Computed values

Within HSE06 on r2SCAN+rVV10 geometries, a polar o-phase (Pca21) HfO2 (110) film with 8 layers of metal ions and vacuum on both sides (36 Å² surface cell with 1 × (3 O removed, 2 N substituted in) on each side, polar along [001]) (remark: not checked against measurements; the k-mesh can miss a band edge) is found to have an electron affinity (from the bulk band edge, mean of both faces) of 0.57 eV.
a polar o-phase (Pca21) Hf0.5Zr0.5O2 (100) film with 4 layers of metal ions and vacuum on both sides (Ps along c, interleaved Hf and Zr atomic layers, nothing adsorbed) was studied in r2SCAN+rVV10 (remark: not checked against measurements; it may have no barrier to the lower form; only metastable; the k-mesh can miss a band edge), where its electron affinity (from the bulk band edge, polarization's positive face) equals 3.29 eV and its electron affinity (from the bulk band edge, polarization's negative face) equals 3.34 eV.
a freestanding (-101)-oriented monoclinic ZrO2 (P21/c) thin film with a thickness of 8 cation layers (εxx = εyy = +3%, clean slab) was studied in one-shot HSE06 on r2SCAN+rVV10 orbitals and geometries (remark: not checked against measurements; the k-mesh can miss a band edge), where its electron affinity (from the bulk band edge, mean of both faces) equals 1.90 eV.
Within one-shot HSE06 on r2SCAN+rVV10 orbitals and geometries, a free-standing (110)-oriented anatase TiO2 film (I41/amd, 10 cation layers thick) (before adsorption) (remark: not checked against measurements; one-shot gaps come out too wide in this compound; the k-mesh can miss a band edge) is found to have an electron affinity (mean of both faces) of 3.64 eV and a calculated band gap (counting any surface states) of 4.34 eV.
an unsupported slab model of β-Ga2O3(-201) built from 6 cation layers of the C2/m crystal (indexed on a 12.2 × 3.0 × 5.8 Å cell, 2×1 cell, with 1 × (O replaced by 2 F) on each face per 45 Å² cell) was studied in one-shot HSE06 on r2SCAN+rVV10 orbitals and geometries (remark: not checked against measurements; the k-mesh can miss a band edge), where its electron affinity (from the bulk band edge, mean of both faces) equals 6.29 eV.